Computed values

monoclinic HfO2 (P21/c), Tc on Hf's site, charge -2, spin 1/2, about C1 symmetry, nucleus: Tc with 6 O at 2.07 to 2.33 Å, part of the defect and with the most spin | DD-PBE0 on HSE06 geometries | net spin on the atom (in its Voronoi cell) 0.875 electrons
4H-SiC, nearest-neighbor B_C–P_Si pair, 4H polytype, charge +1, spin 1/2, on the quasi-cubic site of C and the quasi-cubic site of Si, about C1 symmetry, nucleus: Si with 4 C at 1.88 to 1.91 Å, 4.78 Å from the atom with the most spin, mean of 2 alike | DD-PBE0 on HSE06 geometries | net spin on the atom (in its Voronoi cell) 0.012 electrons